{"formula": "TaBr2* + NH2* formation from Ta(NH2)Br2* on the (10-11) plane of ε-TaN with a terminating N layer", "xc": "harmonic transition-state theory on rev-vdW-DF2", "remark": "this method missed its lab check on barriers", "log10 of the forward rate constant in s⁻¹ (200 °C)": 5.2, "log10 of the forward rate constant in s⁻¹ (300 °C)": 6.5, "log10 of the forward rate constant in s⁻¹ (400 °C)": 7.4, "log10 of the backward rate constant in s⁻¹ (300 °C, per site at unit coverages)": 4.3}
{"formula": "the reaction dmbd* + O* → CH3C(CH2)C(CH2)CH2* + OH* on Ru(10-15)", "case": "dmbd: 2,3-dimethylbutadiene", "xc": "harmonic transition-state theory on r2SCAN+rVV10//rev-vdW-DF2", "remark": "the same calculation in rev-vdW-DF2 missed its lab check on barriers", "log10 of the forward rate constant in s⁻¹ (200 °C, per site at unit coverages)": -4.9, "log10 of the forward rate constant in s⁻¹ (300 °C, per site at unit coverages)": -1.9, "log10 of the forward rate constant in s⁻¹ (400 °C, per site at unit coverages)": 0.3, "log10 of the backward rate constant in s⁻¹ (300 °C, per site at unit coverages)": -0.8}